Computed values

1. Hf2GeAs3 [P-4m2]: GGA-PBEsol coherence length without defects 614 nm, product of λ and the phonons' mean square energy 159 meV², spread of the superconducting gap over the Fermi surface 59 %, London penetration depth without defects 58 nm, logarithmic mean energy of the phonons that couple 15.2 meV
2. LiTbW2O8 [P1]: r²SCAN bulk modulus 95 GPa
3. AlSnF5 [Immm]: r²SCAN theoretical least direct gap 4.59 eV
4. RbMgAlF6 [Imma]: r2SCAN+rVV10 volume 13.6 Å³ per atom
5. Hg3GaOF7 [P3m1]: r2SCAN with spin-orbit coupling overall share of the conduction edge's spins on one axis in r2SCAN 50 %, valley splitting of the valence edge in r2SCAN 0.000 meV
6. Na2SiO3 [Cmc21]: r²SCAN net magnetic moment 0.00 μB per atom
7. thiogallate-type CdAl2S4: HSE theoretical least direct gap 3.95 eV, density 3.03 g/cm³, energy above competing phases -34 meV/atom [measured: band gap = 4.2 eV (tetragonal, approximate), density = 3.06 g/cm³ (thiogallate)]
8. YPt2In [P63/mmc], wavelength: 633, thickness: 10: PBEsol, for the best-conducting or the mean polarisation (remark: above a zero of ε1 at 2.78 eV that is too damped to count) energy of the lowest plasmon for the best-conducting or the mean polarisation 12.05 eV
9. Li2CaPd2 [I4/mmm]: GGA-PBEsol density 4.91 g/cm³, states at Fermi level 0.28 per eV per atom
10. RbC2O2 [I4/mmm]: r²SCAN net magnetic moment 0.00 μB per atom
11. SrAcAlO4 [I4mm]: r²SCAN largest coupling of a longitudinal thickness vibration 16.9 %, largest longitudinal piezoelectric strain coefficient 24.7 pC/N, largest longitudinal piezoelectric stress coefficient 2.39 C/m², largest transverse coefficient e31,f of a clamped film 1.89 C/m², largest longitudinal piezoelectric voltage coefficient 114.7 mV m/N, largest harvesting figure e31,f²/ε 19.1 GPa
12. Na2LiSb [P63/mmc], gap: HSE06, wavelength: 760, thickness: 500: r²SCAN theoretical Kane energy of the transition across the least direct gap 3.87 eV
13. BaAsS3 [P21/c]: r2SCAN with independent particles and HSE06's gap, where absorption reaches 1 per μm (remark: by direct transitions alone, 0.09 eV above the indirect gap) photon energy at which absorption reaches 1 per μm 3.36 eV
14. RbSnI3 [R3c]: the Wannier-Mott model (on r2SCAN's masses and permittivity) binding energy of the exciton by the Wannier-Mott model 0.024 eV, radius of the exciton by the Wannier-Mott model 45.4 Å
15. ZrGa2 [Cmmm], compare: structure: PBEsol against the same structure energy in PBEsol above the lower structure in its try's report 7 meV per atom
16. SrAsH [Cmcm]: PBEsol with the coupling to phonons Sommerfeld coefficient γ 3.30 mJ/(mol K²)
17. LiZnGa [Imm2]: GGA-PBEsol density 5.40 g/cm³, states at Fermi level 0.26 per eV per atom
18. WC-type RuB: r²SCAN net magnetic moment 0.00 μB per atom
19. CaMgGa3 [I-4m2]: r²SCAN volume 20.6 Å³ per atom
20. Zr2Si2SbTe [P4mm]: phonons alone in PBEsol, at 300 K mean free path of electrons at 300 K 13.1 nm
21. CuZrTe2 [P-3m1]: r²SCAN formation energy -0.59 eV per atom
22. RbLiMo3O10 [Pmma]: r²SCAN net magnetic moment 0.00 μB per atom
23. WS2 [P-6m2]: r2SCAN+D4 formation energy -0.90 eV per atom [measured: WS2 (hexagonal, P63/mmc): formation enthalpy = -0.8962 eV/atom (298 K)]
24. TiWO5 [Cmcm]: r²SCAN density 5.79 g/cm³, energy above competing phases 79 meV/atom, cohesive energy 6.50 eV/atom